DFT results

RPBE//r2SCAN+rVV10 predicts that the reaction O-H* + O-Ru(C5H5)* → (O)2Ru* + CpH (later ligand exchange; following O-H* + RuCp2 → O-Ru(C5H5)* + CpH; the grafted Ru is bonded to one O and one OH of the surface) on OH-terminated amorphous SiO2 (4.1 OH/nm²) (1.45 nm² supercell) (remark: r2SCAN+rVV10 missed its lab check on barriers; a spin crossing wasn't calculated; may be largely strain; one patch of a glass that a learned potential made) has an activation energy Ea of 1.23 eV, an Ea,rev (from adsorbed products) of 0.27 eV and an overall activation energy, largest rise from any state to a later one, with desorption included of 2.95 eV.

HSE06-D3(BJ)//r2SCAN+rVV10 gives the reaction Si3H8(g) → Si2H5* + SiH3* (dissociative adsorption) at two bonded surface atoms (bare Si and bare Si) on Si(110) surface with all other surface sites capped by H (1.25 nm² supercell) (remark: r2SCAN+rVV10 missed its lab check on barriers; a lower path may exist) an Ea (relative to the adsorbed state) of 0.43 eV, an apparent barrier referenced to separated reactants of -0.41 eV, a ΔE‡_rev of 2.41 eV and an overall barrier height, largest energy difference between any state and a later, higher one of 0.43 eV.